Simulation summary

Within r²SCAN, the L12 Ni₃Ge(111) surface is found to have a non-dissociative H₂S adsorption energy with the r2SCAN functional of -1.00 eV. the PbPd₆Mn₃(001) surface (P4/mmm) was studied in r²SCAN, where its non-dissociative H₂S adsorption energy with the r2SCAN functional equals -0.55 eV. the BiPt₃Mg₂(001) surface (P4/nmm) was studied in r²SCAN, where its non-dissociative H₂S adsorption energy with the r2SCAN functional equals -0.11 eV. Within r²SCAN, the NiAs-type NiSb(202̄1) surface is found to have a non-dissociative H₂S adsorption energy with the r2SCAN functional of -0.43 eV. the full-Heusler SnMnPd₂(110) surface was studied in r²SCAN, where its non-dissociative H₂S adsorption energy with the r2SCAN functional equals -0.49 eV. Within r²SCAN, the (112) surface of MnPd2Zn (I4/mmm) is found to have a non-dissociative H₂S adsorption energy with the r2SCAN functional of -0.49 eV. the Pd₆Mg₅Si(010) surface (Cmmm) was studied in r²SCAN, where its non-dissociative H₂S adsorption energy with the r2SCAN functional equals -0.35 eV. Within r²SCAN, the L12-ordered Ni₃Co(111) surface is found to have a non-dissociative H₂S adsorption energy with the r2SCAN functional of -0.53 eV. Within r²SCAN, the (001) surface of Mn3Pd6Sn (C2/m) is found to have a non-dissociative H₂S adsorption energy with the r2SCAN functional of -0.35 eV. the SnPtNi(0001) surface (P6₃/mmc) was studied in r²SCAN, where its non-dissociative H₂S adsorption energy with the r2SCAN functional equals -0.44 eV. the Pd₅Ta₃Te₂(001) surface (Amm2) was studied in r²SCAN, where its non-dissociative H₂S adsorption energy with the r2SCAN functional equals -0.11 eV. The (100) surface of PdAs2 (Pa-3) was studied in r²SCAN, where its non-dissociative H₂S adsorption energy with the r2SCAN functional equals -0.41 eV.